{"formula": "non-crystalline MoO3 bearing 4.1 surface OH per nm² as a stand-in for the native oxide of Mo metal in comparison with non-crystalline SiO2 bearing 4.1 surface OH per nm²", "case": "initial uptake of HfCl4 after the inhibitor butylphosphonic acid (100 Pa; a full layer wherever it stays), precursor supplied at 10 Pa", "xc": "transition-state theory on r2SCAN+rVV10 (no better than guessing on published processes)", "remark": "this method missed its lab check on sticking probabilities; first steps on ideal surfaces, not a film's selectivity; one patch of a glass that a learned potential made; the slab has a lower form; this approach missed its lab check on selectivity; uptake on SiO2 may be too high; uptake on oxidised Mo is rough", "log10 of the uptake rate on oxidised Mo over that on SiO2 (150 °C)": 0.0, "log10 of the uptake rate on oxidised Mo over that on SiO2 (250 °C)": 0.0, "log10 of the uptake rate on oxidised Mo over that on SiO2 (350 °C)": 0.0}